First-principles data

| formula | space group | functional | remark | maximum phonon frequency at Γ (simulation cell) [cm⁻¹] |
|---|---|---|---|---|
| trigonal TiAs$_{2}$O$_{6}$F$_{2}$ | #164 | DFT-LDA | doubtful: it relaxed to a cell whose proportions differ from the given one's by over 8% | 979.9 |